OFR2 gives L12 ZrPt₃ (space group Pm3̄m) (remark: doubtful) a mean Fermi velocity of 3.727 10⁵ m/s. SOGGA predicts that TaRh (space group Cmmm) has a mean Fermi velocity of 4.364 10⁵ m/s. r2SCAN-L gives Ni₂AuZn (space group I4/mmm) a mean Fermi velocity of 3.009 10⁵ m/s. WC gives tetragonal CsO₂ (space group I4/mmm) ((001) in-plane biaxial strain of -1.2%) a mean Fermi velocity of 0.971 10⁵ m/s. OFR2 gives TaMoIrRh (space group Pmmm) (cell parameters taken from WMoIrRh) (remark: doubtful) a mean Fermi velocity of 5.751 10⁵ m/s. DFT (LDA) gives SnSb₃ (space group Pmm2) (remark: doubtful) a mean Fermi velocity of 6.267 10⁵ m/s. DFT-PBEsol gives InBPSb (space group Pmmm) (remark: doubtful) a mean Fermi velocity of 9.340 10⁵ m/s. DFT-PBEsol predicts that InAs (space group P6̄m2) (remark: doubtful) has a mean Fermi velocity of 9.778 10⁵ m/s.